Simulation summary

compound & symmetry & case & functional & remark & result \\
\hline
GaAl$_7$N$_8$ & Cm & Ti incorporated on the Ga sublattice (TiGa), ordered phase of the alloy & DFT-HSE06 & - & distance from the Ti atom to its nearest neighbour, N (charge +1) 1.90 Å; displacement of the Ti atom from the lattice site (charge +1) 0.04 Å; distance from the Ti atom to its nearest neighbour, N (charge 0) 1.96 Å; displacement of the Ti atom from the lattice site (charge 0) 0.11 Å; distance from the Ti atom to its nearest neighbour, N (charge -1) 2.06 Å; displacement of the Ti atom from the lattice site (charge -1) 0.23 Å \\
ScAl$_7$N$_8$ & Cm & Ti incorporated on the Sc sublattice (TiSc), ordered phase of the alloy & DD-RSH-CAM & - & distance from the Ti atom to its nearest neighbour, N (charge +1) 1.89 Å; displacement of the Ti atom from the lattice site (charge +1) 0.02 Å; distance from the Ti atom to its nearest neighbour, N (charge 0) 1.97 Å; displacement of the Ti atom from the lattice site (charge 0) 0.04 Å; distance from the Ti atom to its nearest neighbour, N (charge -1) 2.07 Å; displacement of the Ti atom from the lattice site (charge -1) 0.09 Å \\
beta-Si$_3$N$_4$ & - & Ti at an interstitial site (Ti$_{\mathrm{i}}$) & DFT-r2SCAN & - & distance from the Ti atom to its nearest neighbour, N (charge +3) 2.18 Å; distance from the Ti atom to its nearest neighbour, N (charge +2) 2.40 Å; distance from the Ti atom to its nearest neighbour, N (charge +1) 2.44 Å; distance from the Ti atom to its nearest neighbour, N (charge 0) 2.45 Å; distance from the Ti atom to its nearest neighbour, N (charge -1) 2.48 Å \\
InN & - & Ti at an interstitial site (Ti$_{\mathrm{i}}$) & DFT-r2SCAN & - & distance from the Ti atom to its nearest neighbour, N (charge +4) 1.90 Å \\
Ta3N5 & Cmcm & interstitial Ti & DD-RSH-CAM & this charge state isn't settled & distance from the Ti atom to its nearest neighbour, N (charge +4) 2.08 Å; distance from the Ti atom to its nearest neighbour, N (charge +3) 2.21 Å; distance from the Ti atom to its nearest neighbour, N (charge +2) 2.24 Å \\